Formula & Space group & Case & Method & Remark & Result \\
\hline
C & Fd-3m & Sb on C's site, charge 0, spin 1/2, about C3v symmetry, nucleus: C with 3 C at 1.51 Å and 1 Sb at 1.89 Å, 1.89 Å from the atom with the most spin & r²SCAN on HSE06 geometries & the cell is far too small for this state; in a test radical the isotropic part was over 25% off the all-electron value & isotropic ¹³C hyperfine coupling a 36.9 MHz; axial ¹³C hyperfine coupling b (A∥ = a + 2b) 0.64 MHz \\
3C-silicon carbide & - & Pt dopant on a Si site, 3C polytype, charge -1, spin 3/2, about Td symmetry, nucleus: C with 4 Si at 1.87 to 1.90 Å, 4.77 Å from the atom with the most spin, mean of 12 alike & DFT-HSE06 & - & isotropic ¹³C hyperfine coupling a 7.19 MHz; axial ¹³C hyperfine coupling b (A∥ = a + 2b) 0.87 MHz; net spin on the atom (in its Voronoi cell) 0.024 electrons; net s spin on the atom (in its PAW sphere) 0.003 electrons; net p spin on the atom (in its PAW sphere) 0.013 electrons \\